Compound & Symmetry & Case & Method & Remark & Conduction-band effective mass [m₀] & measured \\
\hline
magnesium lead aluminum oxide MgPbAl4O8 & F-43m & - & LDA & - & 1.95 & - \\
monoclinic NaOH & P21/m & +2.25% biaxial strain in the (010) plane, other dimensions held & PW91 & - & 0.49 & - \\
lead molybdenum oxide Pb2MoO5 & C2/m & +1% uniaxial deformation along [010] & LAK & - & 1.07 & - \\
ordered Zr0.25Ti0.75O2 & C222 & +1% uniaxial deformation along [010] & PBEsol+U & - & 0.74 & - \\
HfSi5N8 & Pm & - & PBE & - & 0.91 & - \\
GeO2 & C222_1 & - & r2SCAN & - & 0.47 & - \\
ordered WS0.25Se1.75 & P3m1 & (0001) biaxial strain, ε = +1.2% & PBE & - & 0.47 & - \\
vacancy-ordered double perovskite Rb2SnBr6 & Fm-3m & - & r2SCAN & - & 0.37 & - \\
B3NP2 & P3m1 & -0.75% uniaxial deformation along [11-20] & GFN1-xTB (tight binding) & - & 0.50 & - \\
sodium copper phosphide Na2CuP & Cmcm & uniaxial ε_[100] = +2.4%, ε⊥ = 0 & BLYP+D3 & - & 0.26 & - \\
Zn6S5Se & P3m1 & (0001) biaxial strain, ε = -3% & GLLB-SC & - & 0.20 & - \\
Ag2CO3 & P21/m & +1.2% shear strain between [100] and [010] & PBE & - & 0.74 & - \\
KYSn2O6 & Amm2 & - & PBEsol & - & 0.23 & - \\
Mg3HgSTe3 & Pmm2 & -0.5% uniaxial deformation along [100] & PBE & - & 0.16 & - \\
zinc cadmium telluride Zn2CdTe3 & Cmc2_1 & - & PBE & - & 0.07 & - \\
SnO2 & P6422 & - & AM05 & - & 0.36 & SnO2 (P42/mnm): electron mass 0.3 m_e (density-of-states) \\
InB7N8 & Cmm2 & at 8 gigapascals & rev-vdW-DF2 & - & 0.74 & - \\
GeSc2Se2Te2 & I-4m2 & +1% biaxial strain in the (001) plane & PBEsol & doubtful: the gap is so narrow that the bands may be inverted & 0.45 & - \\
lutetium bismuth aluminum oxide LuBiAl2O6 & P4/mmm & at the lattice parameters of LaBiAl2O6 & PBEsol & - & 0.41 & - \\
Al2BN3 & P3m1 & at 4 gigapascals & mBJ & - & 0.40 & - \\
CaMg2PBi & P3m1 & biaxially strained by +3.6% in the (11-20) plane, cell otherwise fixed & WC & doubtful: the gap is so narrow that the bands may be inverted & 0.09 & - \\
scandium silver bromide ScAgBr4 & P2/m & -1.6% uniaxial deformation along [001] & vdW-DF-C09 & doubtful & 1.43 & - \\
yttrium gallium nitride YGaN2 & R-3m & - & PBEsol & - & 0.40 & - \\
lanthanum yttrium oxide LaYO3 & P2_1/m & - & PW91 & - & 1.19 & - \\
Ge4SnSiN8 & R3m & -1% biaxial strain in the (0001) plane & revPBE & - & 0.22 & - \\
ordered Sn0.2Si0.8C & R3m & (0001) biaxial strain, ε = +0.5% & GFN1-xTB (tight binding) & - & 0.66 & - \\
HfSiO4 & Fmmm & - & PBEsol & - & 0.77 & - \\
Zn4Te2SSe & Amm2 & - & PBE+D4+SOC & - & 0.11 & - \\
Al3PAsSb & P3m1 & - & PBE & doubtful & 0.14 & - \\
InAlO3 & R3m & -3% biaxial strain in the (11-20) plane & AM05 & - & 0.27 & - \\
Pb2ZrGeO6 & Amm2 & at the lattice parameters of Pb2ZrSnO6 & PBEsol & - & 0.48 & - \\
lead calcium zirconium oxide PbCaZr2O6 & P4/mmm & - & PBE & doubtful & 0.71 & - \\